Simulation summary

crystal & symmetry & functional & result \\
\hline
NbW3Ge2Si6 & Cm & DFT (r2SCAN) & density of states within about 0.4 eV of the Fermi level 0.229 states/eV per atom \\
3C-SiC & F$\bar{4}$3m, no. 216 & DFT (LDA) & energy relative to the wurtzite structure -3.93 meV/atom \\